Calculated properties

Calculations on a free-standing (001) slab of tetragonal (P42/nmc) HfO$_{2}$ with 2 cation layers (reference cell for hkl: 3.6 × 3.6 × 5.2 Å, adsorbate loading per face: 2 H$_{2}$O per 25 Å²) with r2SCAN+rVV10 (remark: not checked against measurements; it may have no barrier to the lower form; sensitive to the arrangement of H; only metastable) yield a ⟨M–O⟩ bond length of 2-coordinated O at the lower-vacuum-level termination of 2.05 Å, an average Bader charge Q$_{B}$ of oxygen with 2 neighbouring cations at the face where the vacuum level is lower of -1.29 e, a ⟨M–O⟩ bond length of 4-coordinated O at the lower-vacuum-level termination of 2.20 Å, an average Bader charge Q$_{B}$ of oxygen with 4 neighbouring cations at the face where the vacuum level is lower of -1.33 e, a mean d(cation–OH) for OH bonded to 2 cations on the face with lower E$_{vac}$ of 2.23 Å and an average net Bader charge of OH with 2 cation neighbors at the lower-vacuum-level surface of -0.70 e.